{"formula": "In₂GaAs₃", "sg": "I-4m2", "xc": "DFT-r2SCAN", "calculated VBM–CBM gap [eV]": 0.2}
{"formula": "PdCoOS", "sg": "R3m", "case": "-1% biaxial strain in the (11-20) plane", "xc": "LAK", "calculated VBM–CBM gap [eV]": 0.0}
{"formula": "CdBiO₂Cl", "case": "two-dimensional (2D) nanosheet", "xc": "HSE06@PBE", "calculated VBM–CBM gap [eV]": 4.3}
{"formula": "ordered Hf₁.₅Ti₀.₅AlC", "sg": "P-3m1", "case": "P-3m1 chemical order, 17% hetero-pairs", "xc": "DFT-r2SCAN", "calculated VBM–CBM gap [eV]": 0.0}
{"formula": "Li₃PS₂Se₂", "sg": "Fmm2", "case": "uniaxial [001] strain of -3%", "xc": "DFT-PBEsol", "calculated VBM–CBM gap [eV]": 1.7}
{"formula": "Sn₂GeTe₃", "sg": "P-3m1", "case": "+2% equibiaxial strain in (11-20)", "xc": "optB88-vdW", "calculated VBM–CBM gap [eV]": 0.0}
{"formula": "ordered In₀.₂₅Ga₀.₇₅Se₀.₅S₀.₅", "sg": "P3m1", "case": "uniaxial [1-100] strain of -1.5%", "xc": "DFT (LDA)", "calculated VBM–CBM gap [eV]": 1.0}
{"formula": "MoSTe", "case": "two-dimensional (2D) nanosheet, ε_biax = -1.5% in plane", "xc": "HSE06@PBE", "calculated VBM–CBM gap [eV]": 1.8}
{"formula": "ScInO₃", "sg": "R3c", "xc": "DFT-HSE06", "calculated VBM–CBM gap [eV]": 4.4}
{"formula": "h-BN", "sg": "P63/mmc", "lab value": "band gap 5.9 eV (h-BN, approximate)", "xc": "HSE06@PBE", "calculated VBM–CBM gap [eV]": 4.8}
{"formula": "ordered Ge₀.₅Si₀.₅ZrO₄", "sg": "I-4", "xc": "PBE0@PBE", "calculated VBM–CBM gap [eV]": 7.0}
{"formula": "Co₂PtPd", "sg": "P4mm", "xc": "DFT-PBE", "calculated VBM–CBM gap [eV]": 0.0}
{"formula": "Cu₃TaSe₃S", "sg": "R3m", "xc": "PW91", "calculated VBM–CBM gap [eV]": 1.6}
{"formula": "H₂ZrTeO₆", "sg": "R-3", "xc": "GW (G0W0@PBE)", "calculated VBM–CBM gap [eV]": 4.6}
{"formula": "ordered KBr₀.₅I₀.₅", "sg": "P4/mmm", "xc": "GW (G0W0@PBE)", "calculated VBM–CBM gap [eV]": 5.0}
{"formula": "Tl₂PbSe₃", "sg": "P-1", "case": "keeping the Tl₂SnSe₃ lattice", "xc": "DFT-HSE06", "calculated VBM–CBM gap [eV]": 0.0}